First-principles data

We ran HSE06 hybrid DFT on Li₆NbO₈Ta (Pm, no. 6) and found that its mixing enthalpy with respect to Pmn21 Li₃NbO₄ and Pmn21 Li₃TaO₄ is 0.009 meV atom⁻¹.